{"formula": "solid Cr(C16H22Si2) (C16H22Si2 has SMILES C[Si](C)(c1ccccc1)[Si](C)(C)c1ccccc1)", "case": "molecular crystal, space group Pnma, 4 formula units per primitive cell", "xc": "rev-vdW-DF2", "density [g/cm^3]": 1.415, "shortest of the three unit-cell edge lengths [angstrom]": 9.690, "intermediate unit cell dimension [angstrom]": 11.858, "longest unit-cell edge [angstrom]": 13.180, "lowest optical phonon frequency ω_opt(Γ) [1/cm]": 33}
{"formula": "a shorted capacitor of polar (Pca21) HfO2 (001) between W(110) electrodes", "case": "8 cation planes thick, bcc W strained to fit the film, abrupt single-domain model, polarization counted from cubic fluorite, with 1/2 O added for each outermost cation at its top interface, polarized toward the top interface", "xc": "LDA on r²SCAN+rVV10 geometries", "remark": "not checked against measurements; includes any change in the interface's reconstruction", "uncorrected oxygen incorporation energy at the stoichiometric interface with respect to O2 at 0 K [eV per O added]": -4.51}